Calculated properties

chromic fluoride [#167] / rev-vdW-DF2 / average volume per atom: 11.7 Å3/atom